| crystal | symmetry | case | theory | change in relaxation volume upon pair formation [Å3] | largest displacement among the host lattice atoms [Å] | B Bader charge [e] | nearest B–Cu separation [Å] | P Bader charge [e] | nearest P–Cu separation [Å] |
|---|---|---|---|---|---|---|---|---|---|
| Cu | Fm-3m | B-P pair (interstitial B and P on Cu's site), 108-site supercell, 4.03 Å apart, sharing 1 host neighbour, B beside 6 Cu | r2SCAN | 0.1 | 0.21 | -0.25 | 1.94 | -0.57 | 2.43 |